## AgCu3O2 [Ibam], temperature: 300
r2SCAN+U results
lattice thermal conductivity in its best direction at 300 K by the Boltzmann equation in r2SCAN+U: 1.69 W/(m K)
mean lattice thermal conductivity with one isotope of each element at 300 K by the Boltzmann equation in r2SCAN+U: 1.65 W/(m K)
share of the heat-carrying phonons' scattering that is by four-phonon collisions at 300 K by the Boltzmann equation in r2SCAN+U: 22.7 %
free path beyond which half of the heat is carried at 300 K by the Boltzmann equation in r2SCAN+U: 2.8 nm
lattice thermal conductivity along a at 300 K by the Boltzmann equation in r2SCAN+U: 1.67 W/(m K)
lattice thermal conductivity along b at 300 K by the Boltzmann equation in r2SCAN+U: 1.56 W/(m K)

## SrGaC3 [P6/mmm]
r2SCAN meta-GGA results
bulk modulus: 109 GPa

## ordered In0.75Ga0.25S [P21/m]
r2SCAN meta-GGA results
electronic permittivity by r2SCAN: 8.11

## Ru2B(10-11) slab [P63/mmc]
r2SCAN meta-GGA results
work function: 5.00 eV

## BiLaO4 [C2/c]
r2SCAN meta-GGA results
density: 7.67 g/cm³
energy above competing phases: 18 meV/atom
cohesive energy: 5.09 eV/atom

## W12Si23Bi4As [P4/nmm], gap: HSE06, wavelength: 365, period: 100, width: 30, height: 150
Meep, on r2SCAN results
wire-grid extinction ratio at 365 nm: 54.0 dB
wire-grid transmittance at 365 nm: 59 %

## Ag4Pt3IrAs [Amm2]
r2SCAN+rVV10 results
energy above competing phases: 149 meV/atom
states at Fermi level: 0.40 per eV per atom

## ordered Cs2Te1.5S1.5 [P1]
r2SCAN meta-GGA results
net magnetic moment: 0.00 μB/atom

## Al3ZnGeN5 [P1]
r2SCAN meta-GGA results
volume: 10.8 Å³/atom

## Hg2BaAs2 [I41/amd]
r2SCAN meta-GGA results
net magnetic moment: 0.00 μB/atom

## Al3AgNa2Se6 [C2/c]
r2SCAN meta-GGA results
volume: 24.8 Å³/atom

## Fe2Dy2Te [P63/mmc]
r2SCAN meta-GGA results
remark: 4f moments left out
net magnetic moment: 0.00 μB/atom